Crystal & Space group & Method & Result \\
\hline
HfZrPd2Cu2Ga2 & P-4m2 & r²SCAN & optical absorption per unit volume of a small spherical particle in water between 400 and 700 nm 15 μm²/μm³; optical absorption per unit volume of a small spherical particle in water between 700 and 1350 nm 5.0 μm²/μm³ \\
PbCu2SiS4 & P3_221 & r2SCAN shifted to the HSE06 gap + spin-orbit coupling & n_∞ 2.79; optical dielectric constant 7.80; refractive index n (λ = 589 nm) 3.18; static electronic birefringence 0.059; optical birefringence at 589 nm 0.085; E_onset (direct absorption, α = 1/μm) 1.91 eV \\